Simulation summary

Compound	System	Theory	Remark	Result
single Rh adatom on the Ta(100) surface	-	transition-state theory on PBEsol with r2SCAN+rVV10's prefactor	the same calculation in r2SCAN+rVV10 missed its lab check on barriers	k_hop per path along the easiest direction (T = 25 °C) 9.4e-20 s⁻¹; k_hop per path along the easiest direction (T = 100 °C) 2e-13 s⁻¹; k_hop per path along the easiest direction (T = 250 °C) 3.2e-06 s⁻¹; k_hop per path along the easiest direction (T = 400 °C) 0.031 s⁻¹
bare NiSi(010), in the setting Pnma, whose b is the shortest axis	reaction [C4H9S]* + HfCl4 → Cl* + [C4H9S]HfCl3* at a full inhibitor layer of butanethiol (bound by BuSH → C4H9S* + H*; 4.4 per nm²), 1.13 nm² cell	optB88-vdW//r2SCAN+rVV10	not checked against measurements; the slab has a lower form	ΔE‡ relative to the separated reactants -0.17 eV; reaction barrier from the adsorbed state 0.63 eV